Calculated properties

[r2SCAN] Ni2Al in Cmc21: lowest zone-center optical phonon frequency (negative if imaginary) = 79.71 cm-1
[HSE06+D3(BJ)] monoclinic LuSbI₆ in C2, -1% biaxial strain parallel to (001): lowest zone-center optical phonon frequency (negative if imaginary) = 39.31 cm-1
[PET-MAD-S 1.6 (machine-learned potential)] BeAg2SnSe4 in I-4: lowest zone-center optical phonon frequency (negative if imaginary) = 32.41 cm-1, isotropic average of the lattice thermal conductivity tensor at 300 K = 1.073 W m⁻¹ K⁻¹, κL (⊥ c, 300 K) = 1.138 W m⁻¹ K⁻¹, lattice thermal conductivity parallel to c (300 K) = 0.942 W m⁻¹ K⁻¹, directionally averaged lattice thermal conductivity at 300 K without isotope scattering = 1.077 W m⁻¹ K⁻¹
[PET-MAD-S 1.6 (machine-learned potential)] LiSnAs in P63mc: lowest zone-center optical phonon frequency (negative if imaginary) = 54.21 cm-1
[PBEsol] SrCuIn2Ge in I4mm: lowest zone-center optical phonon frequency (negative if imaginary) = 76.94 cm-1
[PET-OMAD-S (machine-learned potential)] trigonal SrLaAu₂P₂ in P3̄m1: lowest zone-center optical phonon frequency (negative if imaginary) = 63.35 cm-1
[MACE-MPA-0 (machine-learned potential)] TiHf2NbC4 in Pmm2: lowest zone-center optical phonon frequency (negative if imaginary) = 133.7 cm-1
[HSE06+D3(BJ)] rhombohedral Bi₂S₂Se in R3̄m, uniaxial strain ∥ [11̄00]: +1.6%, transverse dimensions constant: lowest zone-center optical phonon frequency (negative if imaginary) = 43.99 cm-1
[r2SCAN] orthorhombic Ga₃AlBAs₅ in Imm2: lowest zone-center optical phonon frequency (negative if imaginary) = 64.47 cm-1, isotropic average of the lattice thermal conductivity tensor at 300 K = 22.97 W m⁻¹ K⁻¹, directionally averaged lattice thermal conductivity at 300 K without isotope scattering = 23.34 W m⁻¹ K⁻¹
[HSE06] monoclinic BaSrBi₂O₂Te₃ in Cm, in the unit cell of BaSrBi₂O₂Se₃: lowest zone-center optical phonon frequency (negative if imaginary) = 49.83 cm-1
[PET-OMAD-S (machine-learned potential)] rhombohedral Hg₇S₂Se₃Te₂ in R3m: lowest zone-center optical phonon frequency (negative if imaginary) = 12.78 cm-1
[PBEsol] BaMgZn2Al2 in P-3m1: lowest zone-center optical phonon frequency (negative if imaginary) = 70.96 cm-1, phonon contribution to the basal-plane electrical resistivity at 300 K = 26.43 μΩ cm, e-ph resistivity at 300 K (I ∥ c) = 42.94 μΩ cm, electron-phonon mass enhancement parameter λ = 0.496, electron mean free path at 300 K = 6.387 nm
[GAM] tetragonal Y₃Zn₂Al in P4/mmm: lowest zone-center optical phonon frequency (negative if imaginary) = 100.4 cm-1
[r2SCAN] rhombohedral Hg₄S₃Te in R3m, in the unit cell of Cd₄S₃Te: lowest zone-center optical phonon frequency (negative if imaginary) = 10.27 cm-1
[r2SCAN] La2O2Se in I4/mmm, +0.5% biaxial strain in the (001) plane: lowest zone-center optical phonon frequency (negative if imaginary) = 69.02 cm-1, isotropic average of the lattice thermal conductivity tensor at 300 K = 7.706 W m⁻¹ K⁻¹, κL (⊥ c, 300 K) = 9.608 W m⁻¹ K⁻¹, lattice thermal conductivity parallel to c (300 K) = 3.901 W m⁻¹ K⁻¹, directionally averaged lattice thermal conductivity at 300 K without isotope scattering = 7.854 W m⁻¹ K⁻¹
[PBEsol] tetragonal Zr₅Co₄Cu in P4/mmm: lowest zone-center optical phonon frequency (negative if imaginary) = 37.55 cm-1
[PBEsol] cubic CaZnAgGa in F4̄3m: lowest zone-center optical phonon frequency (negative if imaginary) = 88.01 cm-1
[PBEsol] In3SbTe2 in Immm: lowest zone-center optical phonon frequency (negative if imaginary) = 42.55 cm-1
[r2SCAN] orthorhombic Sc₄GaN₅ in Immm: lowest zone-center optical phonon frequency (negative if imaginary) = 48.85 cm-1
[MACE-MPA-0 (machine-learned potential)] GeSiC in P3m1, -3% uniaxial strain along [0001], other dimensions held: lowest zone-center optical phonon frequency (negative if imaginary) = 85.59 cm-1
[PBEsol] ZrPt4Sn in F-43m: lowest zone-center optical phonon frequency (negative if imaginary) = -81.34 cm-1
[HSE06] cubic LiZnGe in F4̄3m: lowest zone-center optical phonon frequency (negative if imaginary) = 100.6 cm-1
[MACE-MPA-0 (machine-learned potential)] tetragonal CrNi₂Ag in P4/mmm: lowest zone-center optical phonon frequency (negative if imaginary) = 92.03 cm-1
[PET-OMat-S (machine-learned potential)] tetragonal In₂PdNi in P4/mmm: lowest zone-center optical phonon frequency (negative if imaginary) = 51.05 cm-1
[PET-OMAD-S (machine-learned potential)] tetragonal Na₂PH in I4mm: lowest zone-center optical phonon frequency (negative if imaginary) = 118.5 cm-1
[PBEsol] MgCd2WO6 in R3: lowest zone-center optical phonon frequency (negative if imaginary) = 39.38 cm-1, ⟨ε∞⟩ = 5.525, orientationally averaged refractive index in the long-wavelength limit = 2.350, Δn (ne − no) = -0.040
[PBEsol] AgZn2InO4 in I-42m, -2% uniaxial strain along [110]: lowest zone-center optical phonon frequency (negative if imaginary) = 33.54 cm-1
[SevenNet-0 (machine-learned potential)] monoclinic Cd₄Hg₂S₃TeSe₂ in Cm, -2.4% biaxial strain parallel to (001): lowest zone-center optical phonon frequency (negative if imaginary) = 19.51 cm-1
[PBEsol] trigonal In₅ScN₆ in P31m: lowest zone-center optical phonon frequency (negative if imaginary) = 89.32 cm-1
[PET-OMat-S (machine-learned potential)] Ti4Ni3Cu in Pmmm: lowest zone-center optical phonon frequency (negative if imaginary) = -68.57 cm-1
[Stillinger-Weber (force field)] orthorhombic Cd₃Zn₂Se₂Te₃ in Imm2, -1% biaxial strain parallel to (010): lowest zone-center optical phonon frequency (negative if imaginary) = 41.03 cm-1
[LDA] Mg2PH in R-3m: lowest zone-center optical phonon frequency (negative if imaginary) = -269.6 cm-1